Simulation summary

Within WC, cubic CTi (+1.5% uniaxial strain along [110]) is found to have a theoretical band-gap energy of 0.00 eV. CaAs2O6 (space group C2/m) was studied in HSE06 hybrid DFT, where its theoretical direct band gap equals 5.171 eV and its reciprocal of the direction-averaged inverse hole effective mass equals 2.534 m₀. La4O4Pb3Zr (space group I4mm) was studied in GAM, where its volume equals 25.5 Å³ per atom. Within r2SCAN meta-GGA, AsBeNa (space group P63/mmc) is found to have a lattice thermal conductivity at 300 K, averaged over x, y and z of 12.58 W/m·K, a κL (⊥ c, 300 K) of 17.29 W/m·K, a κph ∥ c at 300 K of 3.160 W/m·K and a mean κ_lat of the monoisotopic crystal at T = 300 K of 12.58 W/m·K. Cs2I4Se (space group I4/mmm) (+2.4% biaxial strain in the (001) plane) was studied in HSE06 hybrid DFT (remark: without LO-TO splitting), where its highest Γ-point phonon frequency equals 136 cm^-1. Within SevenNet-l3i5 (machine-learned potential), VNi (space group P21/m) (-0.8% uniaxial strain along [010]) is found to have a ΔE vs. the undeformed cell of 0.430 meV atom⁻¹ and a stress along the uniaxial loading direction (positive for tension) of -1.510 GPa. Within r2SCAN meta-GGA, wurtzite-stannite Cu2S4SiZn (+2.25% uniaxial strain along [001], other dimensions held) (remark: without LO-TO splitting) is found to have a highest Γ-point phonon frequency of 507 cm^-1. Within HSE06 hybrid DFT, Ge6NbTi2 (space group C222) is found to have an electronic density of states near the Fermi level (within about 0.2 eV) of 0.271 states/eV per atom. Within DFT (PBEsol), Ag2AuIn (space group I-4m2) is found to have a (ρλ)_avg over directions of 8.736 10⁻¹⁶ Ω m², a (ρλ)_ab of 9.229 10⁻¹⁶ Ω m², a ρ0λ along c of 7.893 10⁻¹⁶ Ω m², a Voigt-Reuss-Hill Poisson ratio ν_VRH of 0.398, an isotropic aggregate VP of 3.489 km s⁻¹ and a transverse wave speed cT in a polycrystalline solid of 1.435 km s⁻¹. Within PET-OMAD-S (machine-learned potential), ordered KLiTe0.25Se0.75 (space group Pm) is found to have a volume of 24.3 Å³ per atom. TaGe2 (space group Fddd) was studied in PET-OMAD-S (machine-learned potential), where its enthalpy of formation equals -0.31 eV/atom. ordered RbKSe0.5S0.5 (space group Pmn21) (-0.5% biaxial strain in the (010) plane) was studied in r2SCAN meta-GGA, where its ΔE vs. the undeformed cell equals 0.209 meV atom⁻¹ and its average in-plane stress (tensile positive) equals -0.195 GPa. Within DFT (PBEsol), As2BiIn4N (space group P3m1) is found to have a volume of 26.7 Å³ per atom. HfZr2TiO8 (space group Pm) (at 1.5 GPa) was studied in DFT (PBEsol), where its theoretical band-gap energy equals 3.45 eV. Ba2CaCdSe4 (space group P2/m) was studied in SevenNet-l3i5 (machine-learned potential), where its bulk modulus K equals 42 GPa. Within r2SCAN meta-GGA, SnCSi (space group Imm2) (-1.2% biaxial strain in the (001) plane) is found to have a volume of 16.9 Å³ per atom.